Simulation summary

compound, symmetry, theory, result
GaAl2BN4, "Pm, No. 6", r2SCAN+SOC, average volume per atom 9 Å³/atom
ZnGa2ZrN4, "I-4, No. 82", r2SCAN+D3(BJ), formation energy per atom -0.8 eV/atom
TiTaAu, "P4/nmm, No. 129", HISS+SOC, DOS within ~0.2 eV of E_F 0.599 states/eV per atom
TaTi2SiC4, "P3m1, No. 156", PET-OMat-S (machine-learned potential), wavenumber of the lowest-lying optical phonon at the Brillouin zone centre (negative if imaginary) 93.60 cm⁻¹